Simulation summary

Task: estimate the r²SCAN ΔSCF on r²SCAN+rVV10 geometries result for a surface Al atom (bonded to 6 O, and to Si of the adsorbate; 1.2 Å below the adsorbate-free surface's top heavy atom) beside reacted SiBr4 (split into Br3Si (on Al and O) and Br (on Al)) on pristine α-Al₂O₃(0001) (coverage 0.73 per nm²) (remark: its lab check passed, but had no case like this; its calibration, in a metal, may not carry over; other products may be lower).
Answer: Al 2p3/2 XPS peak position on a binding-energy scale zeroed at the adsorbate-free surface's vacuum level and calibrated with one measured line 79.18 eV